R-niobia, (110) face, thickness t = 3.7 Å
functional: PBEsol
electron affinity: 4.10 eV
lab value: Nb2O5 (phase not stated): electron affinity = 4.33 eV

orthorhombic hafnium orthosilicate in Cmmm, #65, (010) face, thickness t = 9.8 Å
functional: r2SCAN
electron affinity: 5.42 eV

Sn2S2SeTe, 2D slab
functional: LAK
remark: doubtful
electron affinity: 5.05 eV

rock-salt potassium hydride, (110) face, thickness t = 4.0 Å
functional: PBEsol
electron affinity: 0.94 eV

rutile GeO2 in P42/mnm, (100) surface, 8.9 Å film
functional: PBEsol
electron affinity: 6.31 eV

chalcopyrite silver gallium diselenide, (110) face, thickness t = 8.4 Å
functional: r2SCAN
electron affinity: 4.14 eV

LiH in Fm-3m, (001) surface, 16.1 Å film
functional: rSCAN
electron affinity: 1.57 eV

B1 magnesium selenide, (001) face, thickness t = 16.3 Å
functional: PBEsol
electron affinity: 3.43 eV

wurtzite SiGe in P63mc, (10-10) surface, 10.1 Å film, hydrogen-capped
functional: PBEsol
electron affinity: 3.64 eV

KScO2 in R-3m, (11-20) surface, 4.8 Å film
functional: LDA
electron affinity: 1.68 eV

orthorhombic Ge2SSe in Pmc21, #26, 2D slab, thickness of 2 layers
functional: optB86b-vdW
electron affinity: 3.65 eV

Cd2SSe in P63mc, (10-10) surface, 11.0 Å film
functional: PBEsol
electron affinity: 4.74 eV